Computed values

When the isolated neutral Ru–Tl diatomic system (energy: CM frame, scattering: classical, potential: repulsive part, state: lowest found) is calculated with scalar-relativistic PBE0 (remark: not checked against measurements), the elastic momentum-transfer cross section Q_m at 100 eV is 5.60 Å², the elastic momentum-transfer cross section Q_m at 300 eV is 3.62 Å², the elastic momentum-transfer cross section Q_m at 1000 eV is 2.09 Å² and the elastic momentum-transfer cross section Q_m at 3000 eV is 1.18 Å².
We ran HSE06 on r2SCAN+rVV10 geometries on the 180° domain wall on (110) in polar orthorhombic (Pca21) Hf0.5Zr0.5O2 (with the tetragonal pattern kept and the polar layers shifted by half a cell, cations ordered in planes that alternate along a) (remark: not checked against measurements) and found that its calculated bandgap (of a single domain, on the supercell's k-mesh) is 5.75 eV, its calculated bandgap (with the walls, on the supercell's k-mesh) is 5.75 eV, its VBM shift relative to a single domain is 0.04 eV and its conduction band minimum relative to that of a single domain is 0.04 eV.
We ran DFT (PBEsol) on scandium substituted for aluminum at the coincidence interface of Al3Sc(111) and oxygen-terminated alpha-quartz SiO2(0001) (one antisite atom per 0.87 nm², 3:4 coincidence of surface cells, 30° rotation, SiO2 strained by 1.7% and 1.7%) (remark: the same calculation in r2SCAN missed its lab check; an idealized interface, with no sites tried inside the SiO2; the partner has distorted; a lower structure may exist; the conductor would break within itself first; the fracture surfaces are metastable; the bare oxygen-rich face may have a lower form) and found that its per-antisite change in the ideal work of separation (Rice–Wang), Al3Sc fracture surface, negative if embrittling is 1.10 eV.
We ran ωB97X-D3(BJ) on the entrance-channel complex of the gas-phase WOF4 + CH3 → WOF3 + CH3F abstraction (multiplicity: doublet) and found that its entropy change from the isolated reactants at 298 K and 1 bar is -106.0 J/(mol K), its W···C separation in the additional bonding contact between the reactants is 2.82 Å, its order of the additional tungsten-carbon bond between the two reacting species from Mayer analysis is 0.28, its Hirshfeld partial charge summed over the first reactant's atoms is -0.13 e and its net spin population on the first reactant fragment is 0.15.